DFT results

formula & symmetry & case & method & remark & result \\
\hline
Zn3Mo2O9 & P21/m & Cu substituting for Zn (site 3 of 3), 1 in 6 & TM & - & total spin moment per cell 0.999 μ_B; highest spin magnetic moment among all atomic sites 0.656 μ_B \\
α2-AlTi3 & - & Cr at the Al position, on 1 of 6 sublattice sites & DFT (PBEsol) & doubtful: the moment doesn't fit the electron count, so bands are partly filled on this k-mesh & total spin moment per cell 1.91 μ_B; highest spin magnetic moment among all atomic sites 1.795 μ_B \\
HfS3 & P2_1/m & vanadium at the Hf position, on 1 of 8 sublattice sites & r2SCAN+D3(BJ) & - & total spin moment per cell 1 μ_B; highest spin magnetic moment among all atomic sites 1.217 μ_B \\
Hg2CdS3 & I-4m2 & neutral missing Cd atom, periodic cell with 30 atoms & HSE06 hybrid DFT & doubtful & total spin moment per cell 0.250 μ_B; highest spin magnetic moment among all atomic sites 0.039 μ_B \\
Cs2Cu3SnF12 & R-3m & neutral Cs vacancy, 36-atom cell & rMS-RPBEl & not the ground state; doubtful: the moment doesn't fit the electron count, so bands are partly filled on this k-mesh & total spin moment per cell 6.556 μ_B; highest spin magnetic moment among all atomic sites 0.842 μ_B \\
Ca2OsInO6 & P21/c & neutral Ca vacancy, 40-atom cell & r2SCAN meta-GGA & not the ground state & total spin moment per cell 10 μ_B; highest spin magnetic moment among all atomic sites 1.386 μ_B \\
ScO2 & C2/m & Zr at the Sc position, on 1 of 8 sublattice sites & r2SCAN meta-GGA & - & total spin moment per cell 1 μ_B; highest spin magnetic moment among all atomic sites 0.235 μ_B \\
Ga3In4P3As4 & Cm & Ti at the In position (next to 3 As and 1 P), on 1 of 12 sublattice sites & LC-ωPBE & - & total spin moment per cell 1 μ_B \\
Y2CaSe4 & P2/m & Sb at the Se position (4-fold site), on 1 of 16 sublattice sites & r2SCAN+D3(BJ)-ATM & - & total spin moment per cell 1 μ_B; highest spin magnetic moment among all atomic sites 0.436 μ_B \\
TeO3 & R-3c & Lu substituting for Te, 25% Lu & r2SCAN meta-GGA & - & total spin moment per cell 3 μ_B; highest spin magnetic moment among all atomic sites 0.468 μ_B \\
chalcopyrite InAgS2 & - & vanadium at the Ag position, doped with 25% vanadium & r2SCAN+D3(BJ) & doubtful: the moment doesn't fit the electron count, so bands are partly filled on this k-mesh & total spin moment per cell 3.625 μ_B; highest spin magnetic moment among all atomic sites 2.587 μ_B \\
zinc-blende HgSe & F-43m & Co substituting for Hg, 6.25% Co & WC & - & total spin moment per cell 2.927 μ_B; highest spin magnetic moment among all atomic sites 2.284 μ_B \\